TlSiS3 [P-31m], +0.5% biaxial strain in the (0001) plane by r²SCAN+D4 → computed lowest direct bandgap 1.140 eV